DFT results

unsupported 8-cation-layer (011) slab cleaved from ferroelectric o-ZrO2 (Pca21), c as the polar axis, uptake of 3 H2O per surface plus transfer of 1 H⁺ from the positive to the negative surface, cell area 38 Å² by one-shot HSE06 on r2SCAN+rVV10 orbitals and geometries (remark: not checked against measurements; the bare film is only metastable; some molecules are loosely bound and turn easily; sensitive to the arrangement of H) → Δ(E_vac − E_VBM) relative to the bare film (bulk VBM, mean of the two faces) 0.21 eV
β-Si3N4(0001) surface with 6.0 NH2/nm² and 6.0 NH/nm², reaction N-SiF3* + NH3 → N-SiF2(NH2)* + HF (co-reactant's ligand exchange; following N-H* + SiF4 → N-SiF3* + HF; the grafted Si is bonded to one NH of the surface), cell area 1.50 nm² by rev-vdW-DF2//r2SCAN+rVV10 (remark: not checked against measurements) → pre-reaction adsorption energy (negative = energetically favorable) -0.49 eV, reaction energy from separated reactants to separated products 0.82 eV, pre-desorption reaction energy E_rxn (vs. separated reactants) 0.01 eV, ΔE for desorption of the volatile product 0.81 eV
cubic Ir (iridium) (space group Fm-3m), atomic chlorine adsorbed on the (111) surface, surface: vicinal (332) (unreconstructed), step: B (close-packed, triangular microfacet), terrace width: 12.5 Å, coverage: 1 Cl/8.1 Å of step, site: mid-terrace fcc hollow, coordination: 3 Ir_terrace by PBEsol (remark: converged only to about 0.04 eV) → work function minus that of the bare surface -0.23 eV
originally bare monoclinic HfO2(-111) to which HBr has been added at 10.7 per nm², recoil ejection of H3O from the surface, outward-normal kick to the whole H3O, not covalently bound, O 1.57 Å below the topmost atom, 1.31 nm² surface cell at 0 K by r2SCAN+rVV10 on r2SCAN geometries (remark: not checked against measurements; it's an ion on the surface but leaves neutral, so this includes moving an electron) → frozen-geometry removal energy E_rem of neutral H3O 5.62 eV
wurtzite gallium(III) nitride (space group P63mc), arsenic–hydrogen defect pair (As_N–H_i), charge 0, spin 1/2, about Cs symmetry, nucleus: N with 4 Ga at 1.93 to 1.95 Å, 4.75 Å from the atom with the most spin, mean of 2 alike by DD-PBE0 on HSE06 geometries (remark: this charge is never the stable one) → a_iso(¹⁴N) 5.65 MHz, dipolar hyperfine coupling T of ¹⁴N (A∥ = A_iso + 2T) 0.41 MHz, quadrupolar coupling constant CQ for nitrogen-14 -0.38 MHz, site spin magnetisation (Voronoi-cell integration) 0.009 electrons
α-cristobalite SiO2(101) surface with 4.9 single silanol groups per nm², band of the O-H stretch of OH bonded to Si (one mode per cell) at the reacting site after the step Al-O-H* + HfCl4 → Al-O-HfCl3* + HCl (earlier: AlMe3 monomer binds at O-H and loses Me as CH4, then H2O replaces the grafted group's Me with OH, releasing CH4 (twice)), 1.6 nm² surface cell by r2SCAN+rVV10 (remark: the product may have lower forms) → d_avg of the bonds involved in the stretching mode 0.962 angstrom, Cartesian IFC between the bonded atoms in the bond direction 49.8 eV/Å²
oxygen atom on ruthenium (0001) at a MeCp precoverage of 1.9 per nm², supercell area of 1.59 nm² by rev-vdW-DF2 → smallest bond length between O of the adsorbate and Ru of the surface 1.99 angstrom
SiH3Cl(ads) → SiH2Cl(ads) + H(ads) on Si-terminated TaSi2(10-12), CH3O-precovered at 7.9 nm⁻², supercell area of 1.53 nm² by optB88-vdW//rev-vdW-DF2 (remark: the same calculation in rev-vdW-DF2 missed its lab check on clean surfaces' barriers; the layer has a lower arrangement that the search missed; the saddle has no imaginary mode on a rigid slab; the surface itself rearranges; the search may have missed a lower arrangement of the layer; may include a further rebuilding of the surface; any barrier to entering the layer is left out; the saddle is mainly another motion than the bond's breaking) → transition-state energy relative to the gas-phase reactant -0.10 eV